Calculated properties

- gas–solid reaction Ti(C6H6)2(g) + 9 AlH(CH3)2(g) → Al3Ti(s) + 6 Al(CH3)3(g) + 2 C6H6(g) + 9/2 H2(g), written per Ti(C6H6)2 molecule: CCSD(T) with measured sublimation enthalpies and rev-vdW-DF2's formation energy of the solid reaction enthalpy at 298 K -5.33 eV
- reaction Ru(tmm)(CO)3(g) + 26/9 O3(g) → Ru(s) + 4 CO2(g) + 3 CO(g) + 7/3 H2(g) + 2/3 H2O(g), tmm: trimethylenemethane: CCSD(T) with measured sublimation enthalpies reaction enthalpy at 298 K -21.74 eV
- reaction 3 Al(CH3CH(CH2)CH3)3(g) + 2 NiCp(NO)(g) → Ni2Al3(s) + 2 CpH(g) + 9 CH3C(CH2)CH3(g) + 7/2 H2(g) + 2 NO(g): ωB97M-V with measured sublimation enthalpies and rev-vdW-DF2's formation energy of the solid (remark: this method missed its lab check) reaction enthalpy at 298 K 2.04 eV
- the reaction ScCp2Cl(g) + 19/4 [AlH(CH3)2]2(g) → Al3Sc(s) + 2 AlCp(g) + 7/2 Al(CH3)3(g) + AlCl(g) + 1/2 H2(g) + 17/2 CH4(g): ωB97M(2) with measured sublimation enthalpies and rev-vdW-DF2's formation energy of the solid (remark: the same calculation in ωB97M-V missed its lab check) reaction enthalpy at 298 K 2.28 eV
- reaction Cu(hfac)(cod)(g) + 13/2 H2O2(g) → Cu(s) + cyclo[CH2CHCHCH2CHCHCHCH](g) + 5 CO2(g) + 5 H2O(g) + 6 HF(g), cod: 1,5-cyclooctadiene, hfac: hexafluoroacetylacetonate: ωB97M(2) with measured sublimation enthalpies (remark: the same calculation in ωB97M-V missed its lab check) reaction enthalpy at 298 K -22.53 eV
- reaction Ru(tmm)(CO)3(g) + Al(C2H5)3(g) → RuAl(s) + 5/2 CH3CCH(g) + 5/4 C2H4(g) + 3 CO(g) + 3 H2(g), tmm: trimethylenemethane: ωB97M(2) with measured sublimation enthalpies and rev-vdW-DF2's formation energy of the solid (remark: the same calculation in ωB97M-V missed its lab check) reaction enthalpy at 298 K 6.17 eV
- the reaction WCl5(g) + 9 SiH3Cl(g) → WSi2(s) + 7 SiCl2(g) + 27/2 H2(g): CCSD(T) with measured sublimation enthalpies and rev-vdW-DF2's formation energy of the solid reaction enthalpy at 298 K 4.90 eV
- reaction WOCl4(g) + 2 Zn(C2H5)2(g) → W(s) + 2 ZnCl2(g) + 3/2 C2H4(g) + 2 C2H6(g) + CO(g) + H2(g): ωB97M(2) with measured sublimation enthalpies (remark: the same calculation in ωB97M-V missed its lab check) reaction enthalpy at 298 K -1.06 eV
- reaction Ni(dmap)2(g) + 2 Al(CH3)3(g) + H2(g) → Ni(s) + 2 Al(dmap)(CH3)2(g) + 2 CH4(g), dmap: 1-dimethylamino-2-propoxide: ωB97M-V with measured sublimation enthalpies (remark: this method missed its lab check) reaction enthalpy at 298 K -5.62 eV
- reaction ScCp3(g) + 1/2 Si2Cl6(g) + 3 H2(g) → ScSi(s) + 3 CpH(g) + 3 HCl(g): ωB97M(2) with measured sublimation enthalpies and rev-vdW-DF2's formation energy of the solid (remark: the same calculation in ωB97M-V missed its lab check) reaction enthalpy at 298 K 3.89 eV
- the reaction Co(Me-amd)2(g) + 8/3 O3(g) → Co(s) + 4 CO2(g) + 4 HCN(g) + 7 H2(g), Me-amd: N,N'-dimethylacetamidinate: ωB97M(2) with measured sublimation enthalpies (remark: the same calculation in ωB97M-V missed its lab check) reaction enthalpy at 298 K -16.71 eV
- reaction Ni(CH2CHCH2)Cp(g) + 13 AlH(CH3)2(g) → NiAl3(s) + Al(CH2CHCH2)(CH3)2(g) + AlCp(g) + 8 Al(CH3)3(g) + 13/2 H2(g): CCSD(T) with measured sublimation enthalpies and rev-vdW-DF2's formation energy of the solid reaction enthalpy at 298 K -6.65 eV
- the reaction 1/2 [RhCl(PF3)2]2(g) + 1/4 [AlH(CH3)2]2(g) → Rh(s) + 1/2 Al(CH3)Cl2(g) + 2 PF3(g) + 1/2 CH4(g): ωB97M-V with measured sublimation enthalpies (remark: this method missed its lab check) reaction enthalpy at 298 K -0.63 eV
- reaction MoCl4(g) + 10 SiH2Cl2(g) → MoSi2(s) + 8 SiHCl3(g) + 6 H2(g): ωB97M(2) with measured sublimation enthalpies and rev-vdW-DF2's formation energy of the solid (remark: the same calculation in ωB97M-V missed its lab check) reaction enthalpy at 298 K -5.60 eV
- reaction CoCp(CO)2(g) + Si2H6(g) → CoSi2(s) + CpH(g) + 2 CO(g) + 5/2 H2(g): ωB97M-V with measured sublimation enthalpies and rev-vdW-DF2's formation energy of the solid (remark: this method missed its lab check) reaction enthalpy at 298 K -2.02 eV
- reaction 5 Ni(CH2CHCH2)Cp(g) + 8 AlI3(g) + 5/2 H2(g) → Ni5Al3(s) + 5 AlCp(g) + 5 C2H2(g) + 12 I2(g) + 5 CH4(g): CCSD(T) with measured sublimation enthalpies and rev-vdW-DF2's formation energy of the solid reaction enthalpy at 298 K 28.87 eV
- reaction Ir(hfac)(CO)2(g) + 1/2 Si2H6(g) → Ir(s) + SiH3OC(CF3)(CHC(CF3)(O))(g) + 2 CO(g), hfac: hexafluoroacetylacetonate: ωB97M(2) with measured sublimation enthalpies (remark: the same calculation in ωB97M-V missed its lab check) reaction enthalpy at 298 K 0.78 eV
- reaction 2 Ni(iPr-dad)2(g) + 1/2 Si2Cl6(g) → Ni2Si(s) + 4 CH3CN(g) + 6 C2H4(g) + 4 C2H2(g) + 4 HCN(g) + 13/2 H2(g) + 3 HCl(g), iPr-dad: 1,4-diisopropyl-1,4-diazabutadiene: ωB97M(2) with measured sublimation enthalpies and rev-vdW-DF2's formation energy of the solid (remark: the same calculation in ωB97M-V missed its lab check) reaction enthalpy at 298 K 22.63 eV
- the reaction Ni(PF3)4(g) + 2 SiH2I2(g) → NiSi(s) + SiI4(g) + 4 PF3(g) + 2 H2(g): ωB97M(2) with measured sublimation enthalpies and rev-vdW-DF2's formation energy of the solid (remark: the same calculation in ωB97M-V missed its lab check) reaction enthalpy at 298 K 2.56 eV
- reaction Mo(acac)3(g) + 3/2 CH3CH(CH3)OH(g) → Mo(s) + 3/2 CH3C(CH3)O(g) + 6 C2H4(g) + 3 CO2(g), acac: acetylacetonate: ωB97M(2) with measured sublimation enthalpies (remark: the same calculation in ωB97M-V missed its lab check) reaction enthalpy at 298 K 4.52 eV
- reaction Ni(EtCp)2(g) + 2/3 Si3H8(g) → NiSi2(s) + EtCpH(g) + cyclo[C(CHCH3)CHCHCHCH](g) + 8/3 H2(g), EtCpH: 1-ethylcyclopentadiene: ωB97M(2) with measured sublimation enthalpies and rev-vdW-DF2's formation energy of the solid (remark: the same calculation in ωB97M-V missed its lab check) reaction enthalpy at 298 K -0.30 eV
- reaction Ta((CH3)3CN)(N(CH3)2)3(g) + 2 SiH2Cl2(g) → TaSi2(s) + CH3C(CH2)CH3(g) + 2 CH3NCH2(g) + 2 HCN(g) + 7/2 H2(g) + 4 HCl(g): ωB97M(2) with measured sublimation enthalpies and rev-vdW-DF2's formation energy of the solid (remark: the same calculation in ωB97M-V missed its lab check) reaction enthalpy at 298 K 8.67 eV
- the reaction 5 TiCpCl3(g) + 24 SiH2Cl2(g) → Ti5Si3(s) + 5 CpH(g) + 21 SiHCl3(g) + 11 H2(g): ωB97M-V with measured sublimation enthalpies and rev-vdW-DF2's formation energy of the solid (remark: this method missed its lab check) reaction enthalpy at 298 K 0.10 eV
- reaction 2 Ru(Me-amd)2(CO)2(g) + 3 SiH3N(CH3)2(g) → Ru2Si3(s) + 4 CH3NCCH2(g) + 3 CH3NCH2(g) + 4 HCN(g) + 4 CO(g) + 12 H2(g), Me-amd: N,N'-dimethylacetamidinate: ωB97M-V with measured sublimation enthalpies and rev-vdW-DF2's formation energy of the solid (remark: this method missed its lab check) reaction enthalpy at 298 K 14.45 eV